First-principles data

HSE06 gives the (101) surface of BiTaO4 [Pnna] (ending in Bi over O, from the bulk band edges) an electron affinity χ of 2.00 eV.
r2SCAN+rVV10 predicts that the (001) surface plane of PSe [P2_1/c] (top layer P, then Se, from the bulk band edges) has an electron affinity χ of 3.50 eV.
r2SCAN predicts that the (221) surface plane of BiMg2O6P [Cmcm] (top layer O, then O, from the bulk band edges) has an electron affinity χ of 2.96 eV.
Experimentally, CdTe (zinc blende, F-43m) has an electron affinity of 4.28 eV (300 K). HSE06 gives the (11-20) surface plane of hexagonal CdTe (top layer CdTe, then CdTe, from the bulk band edges) an electron affinity χ of 4.07 eV.
HSE06 gives the (100) surface plane of PdLa2BaO5 [P4/mbm] (top layer La, then 2 O, from the bulk band edges) an electron affinity χ of -1.70 eV.
HSE06 gives the (213) surface of scheelite-type AgTcO4 [I41/a] (ending in O over O, AgO2 and Tc, from the bulk band edges) an electron affinity χ of 5.37 eV.
In the lab, ZnSe (F-43m) shows an electron affinity of 3.9 eV. HSE06 gives the (100) surface plane of ZnSe (top layer half a layer of Zn, then Se, from the bulk band edges) an electron affinity χ of 3.52 eV.
HSE06 predicts that the (110) surface of Ba2Hf3O8 [C2/m] (ending in O over O and Ba, from the bulk band edges) has an electron affinity χ of 0.50 eV.
r2SCAN gives the (011) surface plane of ZrBa2F8 [Pnma] (top layer F, then Ba, F, F and 2 F, from the bulk band edges) an electron affinity χ of 0.73 eV.
HSE06 gives the (001) surface of C6H2Cl3OTl [C2/c] (ending in H over Cl, from the bulk band edges) an electron affinity χ of 2.17 eV.
r2SCAN+rVV10 predicts that the (11-20) surface plane of CuPt-ordered In0.5Ga0.5As [R3m] (top layer InGaAs2, then InGaAs2, from the bulk band edges) has an electron affinity χ of 4.78 eV.
HSE06 gives the (331) surface plane of SnRhTa [F-43m] (top layer half a layer of Ta, then Rh, from the bulk band edges) an electron affinity χ of 3.73 eV.